Simulation summary

r²SCAN gives VSbO5 (space group C2/c, no. 15) (600 K) a lattice thermal conductivity (a) of 2.3 W/(m K), a lattice thermal conductivity (b) of 1.8 W/(m K) and a lattice thermal conductivity (c) of 2.8 W/(m K).
r²SCAN + SOC gives TlMnO3 (space group C2/c) an orbital moments (spins along b, Mn) of -0.014 μB and an orbital moments (spins along [0.38 0 1], Mn) of -0.011 μB.
r²SCAN with HSE06 band edges gives interstitial O in PbSb2O6-type CaSb2O6 (space group P-31m) a classical barrier to nonradiative capture (electron capture at charge +1) of 0.47 eV.
r²SCAN+rVV10 shifted to the HSE06 gap gives CuAgCl6 (space group P-1, no. 2) a refractive index at 589 nm of 1.41.
r²SCAN + SOC gives Ge4As2Te7 (space group R-3m, no. 166) (remark: The undoped crystal's own electrons and holes change the coefficient by 10 μV/K or more up to 10¹⁸ per cm³ at 300 K, up to 10¹⁹ at 600 K and up to 10²⁰ at 900 K, and the second set's often at heavier doping and lower temperature too. Those values hang on the gap, and on giving electrons and holes the same relaxation time. r2SCAN can close a real gap) a undoped conductivity over relaxation time (a, 600 K) of 4.5 ×10¹⁸ per Ω m s, a undoped conductivity over relaxation time (a, 900 K) of 10 ×10¹⁸ per Ω m s and a undoped conductivity over relaxation time (c, 600 K) of 1.0 ×10¹⁸ per Ω m s.
r²SCAN with HSE06 band edges predicts that the point defect La_Ba in Ba2Si3O8 (space group P21, no. 4) (under growth conditions most conducive to the defect, on the 2a site at (0.08, 0, 0.11)) (remark: further charges may be stable) has a formation energy with Fermi level in mid gap of -0.45 eV.
HSE06 + SOC predicts that electrons in FeTa2S6 (space group Cm) has a Seebeck coefficient at 900 K (doping 1e+18 per cm³) of -836 μV/K, a Seebeck coefficient at 900 K (doping 1e+19 per cm³) of -638 μV/K, a Seebeck coefficient at 900 K (doping 1e+20 per cm³) of -439 μV/K and a Seebeck coefficient at 900 K (doping 1e+21 per cm³) of -244 μV/K.
r²SCAN predicts that InAl3N4 (space group Cm) has a rms displacement along one axis at 0 K (In) of 0.032 Å, a rms displacement along one axis at 0 K (Al) of 0.043 Å and a rms displacement along one axis at 0 K (N) of 0.049 Å.